According to evGW0 from r²SCAN, BeGeP2 in No. 122 has a smallest direct gap from eigenvalue self-consistent GW0 of 2.17 eV.
At the DFT-r2SCAN level, Al4Nb2Zr(0 0 1) surface in No. 139 shows a vacuum work function of 3.54 eV.
At the DFT-r2SCAN level, interstitial C in ScO in No. 59 shows a C–host binding energy for a single guest atom of 0.00 eV, a relaxation volume of one C interstitial of 9.0 Å³ and a M_tot(host cell + one C atom) − M_tot(host cell) of 0.02 μB.
According to r²SCAN+rVV10, the (110) surface of AgGaTe2 in I-42d has an electron affinity χ from a semilocal functional of 4.36 eV and an ionization potential (semilocal DFT) of 5.12 eV.
At the DFT-r2SCAN level, HfZnN2 in No. 166 (without spin polarization) shows a V/N of 11.1 A^3/atom.
According to DFT-r2SCAN, OsNb2B2 in No. 128 has a G-modulus of 168 GPa and a Young's modulus E of 425 GPa.
According to r²SCAN+rVV10, K6Si2O7 in P21/c has a CBM effective mass of 0.49 m_e.
At the DFT-r2SCAN level, BiIn2Te3 in Immm shows a G-modulus of 18 GPa and a Young's modulus E of 46 GPa.
At the band alignment in G0W0 (on r²SCAN's bands) level, Bi4GeTe7(0001) surface in No. 164 shows a G₀W₀ ionisation potential (IP) of 5.66 eV and an EA (G0W0, most stable surface) of 4.62 eV.
At the r²SCAN+U level, MgCu8Sr7O16 in No. 119 shows a G-modulus of 57 GPa and a Young's modulus E of 147 GPa.
At the r²SCAN+rVV10 level, the (10-17) surface of Bi3SbTe6 in R3m shows a surface energy γ of 0.44 J m-2.
At the r²SCAN+U level, MoNa3O4 in No. 13 (remark: the magnetic order is undecided) shows a magnetization M of 0.12 μB per atom.